DFT results

film of tetragonal Mo2B (211) on hexagonal WC (10-10); r2SCAN+rVV10; work of separation 5.31 J/m²; shortest distance across 1.61 Å; contact potential -0.648 eV
film of hexagonal MgTe (11-20) on cubic GaP (100); r2SCAN+rVV10; work of separation 0.940 J/m²; shortest distance across 2.55 Å; interface dipole 0.329 eV
film of hcp Lu (0001) on hexagonal Sc5Ge3 (0001); r2SCAN+rVV10; work of separation 2.46 J/m²; shortest distance across 2.80 Å; contact potential -0.467 eV
P42/nmc ZrO2(001) on Fm-3m PbS(100); r2SCAN+rVV10; work of separation 0.664 J/m²; shortest distance across 2.40 Å; interface dipole 0.264 eV
Fm-3m KBr(110) on Pnma La2TiO5(001); r2SCAN+rVV10; work of separation 0.485 J/m²; shortest distance across 2.62 Å; interface dipole -0.493 eV
film of cubic MgPd (111) on wurtzite-stannite Cu2MgSiSe4 (010); r2SCAN+rVV10 (remark: this method failed a lab check: work of separation); work of separation 1.26 J/m²
film of hexagonal WSe2 (0001) on orthorhombic SrZnO2 (001); r2SCAN+rVV10; work of separation 0.535 J/m²; shortest distance across 3.00 Å; interface dipole -0.0109 eV
Fm-3m Pd(100) on F-43m TmNiSb(100); r2SCAN+rVV10 (remark: this method failed a lab check: work of separation); work of separation 3.46 J/m²
Pm-3m FeNi3(110) on P-3m1 PdTe2(0001); r2SCAN+rVV10; work of separation 2.60 J/m²; shortest distance across 2.46 Å; contact potential -0.543 eV
film of cubic Ge (111) on fergusonite PrNbO4 (110), fit 2; r2SCAN+rVV10; work of separation 0.962 J/m²; shortest distance across 1.86 Å; interface dipole 2.44 eV
film of rhombohedral Al2O3 (0001) on tetragonal AlInP2 (100) [zincblende (110)]; r2SCAN+rVV10; work of separation 1.25 J/m²; shortest distance across 1.70 Å; interface dipole -1.31 eV
film of orthorhombic SrZnO2 (001) on hexagonal ZnO (0001)A; r2SCAN+rVV10; work of separation 2.21 J/m²; shortest distance across 1.92 Å; interface dipole 0.117 eV
film of fcc Ag (110) on hexagonal InN (11-20); r2SCAN+rVV10 (remark: this method failed a lab check: work of separation); work of separation 1.46 J/m²
film of cubic TiN (100) on orthorhombic In4Se3 (010); r2SCAN+rVV10 (remark: this method failed a lab check: work of separation); work of separation 0.448 J/m²
P-6m2 WC(10-10) on Imma BaPbO3(121); r2SCAN+rVV10 (remark: this method failed a lab check: work of separation); work of separation 2.44 J/m²
film of fcc Al (111) on cubic MgTe2 (100), fit 2; r2SCAN+rVV10 (remark: this method failed a lab check: work of separation); work of separation 0.754 J/m²
Ag (001) on N-terminated ε-Fe2N-type Ta2N (−12−11); r2SCAN+rVV10; work of separation 2.21 J/m²; work of adhesion (at most twice the metal's surface energy) 2.21 J/m²; contact angle 44.7 degrees; spacing 1.52 Å
film of 4H SiC (11-20) on tetragonal BiOF (001); r2SCAN+rVV10; work of separation 1.80 J/m²; shortest distance across 1.73 Å; interface dipole 1.78 eV
Zn (0001) on Ga2O3 (010) (β-gallia type); r2SCAN+rVV10 (remark: this method failed a lab check: a work of adhesion's change between two substrates); work of separation 1.26 J/m²; work of adhesion (at most twice the metal's surface energy) 1.15 J/m²
film of cubic Li2S (111) on cubic BaSnO3 (100), fit 2; r2SCAN+rVV10; work of separation 1.12 J/m²; shortest distance across 1.99 Å; interface dipole -0.652 eV
film of rhombohedral Sr2NI (10-14) on zinc-blende ZnTe (110); r2SCAN+rVV10; work of separation 0.526 J/m²; shortest distance across 1.88 Å; interface dipole -1.38 eV
film of cubic SrTiO3 (100) on cubic MnSe (100); r2SCAN+rVV10; work of separation 1.12 J/m²; shortest distance across 2.27 Å; interface dipole -3.36 eV
film of hexagonal WSe2 (0001) on rhombohedral Sb2Te3 (0001); r2SCAN+rVV10; work of separation 0.278 J/m²; shortest distance across 3.65 Å; interface dipole -0.0135 eV
Imma Ca3GeO(121) on R-3 Y6WO12(01-12); r2SCAN+rVV10; work of separation 1.64 J/m²; shortest distance across 2.27 Å; interface dipole 1.53 eV
film of tetragonal SmSF (001) on tetragonal AlInAs2 (001) [zincblende (100)]; r2SCAN+rVV10; work of separation 0.300 J/m²; shortest distance across 2.94 Å; interface dipole 0.343 eV
film of tetragonal ZrS (001) on fcc Cu (111), fit 3; r2SCAN+rVV10; work of separation 1.42 J/m²; shortest distance across 2.36 Å; contact potential -1.48 eV
Fm-3m TiN(100) on I-42d CdSnAs2(100); r2SCAN+rVV10 (remark: this method failed a lab check: work of separation); work of separation 0.682 J/m²
film of fcc Pt (100) on orthorhombic PtSi (011); r2SCAN+rVV10; work of separation 4.18 J/m²; shortest distance across 2.25 Å; contact potential 0.821 eV
film of bcc Li (100) on NaCl-type ThGe (100); r2SCAN+rVV10; work of separation 1.26 J/m²; shortest distance across 2.69 Å; contact potential -0.805 eV
Pb(111) on HfO2(100) (polar orthorhombic hafnia structure); r2SCAN+rVV10 (remark: this method failed a lab check: a work of adhesion's change between two substrates); work of separation 0.410 J/m²; work of adhesion (at most twice the metal's surface energy) 0.410 J/m²; contact angle 96.9 degrees
film of δ-Ni2Si (001) on cubic ScAl3 (110); r2SCAN+rVV10; work of separation 3.35 J/m²; shortest distance across 2.35 Å; contact potential 1.30 eV
film of hexagonal Ta3AlC2 (0001) on hexagonal Ru (0001); r2SCAN+rVV10; work of separation 6.03 J/m²; shortest distance across 2.51 Å; contact potential -0.0513 eV